Computed values

compound	space group	case	lab value	theory	remark	result
La3AlO	Pm-3m	+3.38% shear strain between [110] and [001]	-	LDA+SOC	-	DOS near E<sub>F</sub> (about ±0.2 eV) 0.662 states/eV per atom
Hf<sub>2</sub>TiAlC<sub>4</sub>	Pmmm, No. 47	-	-	LDA	-	DOS near E<sub>F</sub> (about ±0.2 eV) 0.318 states/eV per atom
In<sub>3</sub>Ga	Pm-3m, No. 221	-	-	HSE06	-	DOS near E<sub>F</sub> (about ±0.2 eV) 0.475 states/eV per atom; mean Fermi speed 12.77 10⁵ m/s
VRuAuZn	F-43m, No. 216	-	-	EV93	-	DOS near E<sub>F</sub> (about ±0.2 eV) 0.983 states/eV per atom; mean Fermi speed 2.389 10⁵ m/s; spin polarization near the Fermi level 41.13 %; largest local spin magnetic moment μ<sub>spin</sub> 1.460 μ_B
CdZr<sub>2</sub>N	R3m, No. 160	-	-	optB86b-vdW	-	DOS near E<sub>F</sub> (about ±0.2 eV) 0.570 states/eV per atom; mean Fermi speed 3.472 10⁵ m/s
RuGe<sub>2</sub>	C2/m, No. 12	uniaxially strained by +1% along [100]	-	LDA	-	DOS near E<sub>F</sub> (about ±0.2 eV) 0.228 states/eV per atom; energy difference ΔE with respect to the unstrained lattice 1.195 meV atom⁻¹; uniaxial tensile stress (negative in compression) 2.943 GPa
Y<sub>2</sub>ZrN<sub>3</sub>	P-3m1, No. 164	-	-	PBEsol+SOC	-	DOS near E<sub>F</sub> (about ±0.2 eV) 0.193 states/eV per atom
HfTi2Ag3	P4/mmm	on the lattice of HfTi2Zn3	-	r²SCAN	-	DOS near E<sub>F</sub> (about ±0.2 eV) 0.600 states/eV per atom; spin polarization near the Fermi level 0.03 %; largest local spin magnetic moment μ<sub>spin</sub> 0.864 μ_B
TiVS<sub>2</sub>Te<sub>2</sub>	P-6m2, No. 187	-	-	vdW-DF-C09	-	DOS near E<sub>F</sub> (about ±0.2 eV) 0.726 states/eV per atom; spin polarization near the Fermi level 5.37 %; largest local spin magnetic moment μ<sub>spin</sub> 0.905 μ_B
Zr<sub>6</sub>PdSi<sub>2</sub>	P-62m, No. 189	-	-	r²SCAN	-	DOS near E<sub>F</sub> (about ±0.2 eV) 0.942 states/eV per atom
Ti<sub>2</sub>TaSi<sub>3</sub>	Pmmm, No. 47	-	-	r²SCAN	-	DOS near E<sub>F</sub> (about ±0.2 eV) 0.590 states/eV per atom; ρ × λ (directional average) 8.386 10⁻¹⁶ Ω m²
AgCu2SbTe4	I-42m	-0.75% biaxial strain in the (110) plane	-	r²SCAN	-	DOS near E<sub>F</sub> (about ±0.2 eV) 0.160 states/eV per atom; energy difference ΔE with respect to the unstrained lattice 0.884 meV atom⁻¹; average in-plane stress (tensile positive) -0.646 GPa
HfZrCo<sub>4</sub>	F-43m, No. 216	-	-	r²SCAN	-	DOS near E<sub>F</sub> (about ±0.2 eV) 1.266 states/eV per atom
VFe	P2<sub>1</sub>/m, No. 11	-	VFe (Pm-3m): ordered moment = 0.91 μB (for Fe, ordered alloy, average Fe moment)	PBEsol	not the ground state	DOS near E<sub>F</sub> (about ±0.2 eV) 1.077 states/eV per atom; mean Fermi speed 2.970 10⁵ m/s; spin polarization near the Fermi level 26.45 %; largest local spin magnetic moment μ<sub>spin</sub> 1.292 μ_B
SrZrCo2	P4/mmm	on the lattice of CaZrCo2	-	HSE12s	-	DOS near E<sub>F</sub> (about ±0.2 eV) 0.553 states/eV per atom; spin polarization near the Fermi level -9.51 %; largest local spin magnetic moment μ<sub>spin</sub> 1.849 μ_B
famatinite-type Cu<sub>3</sub>AsSe<sub>4</sub>	-	+1.6% strain along [001], no Poisson relaxation	-	PBEsol+SOC	-	DOS near E<sub>F</sub> (about ±0.2 eV) 0.329 states/eV per atom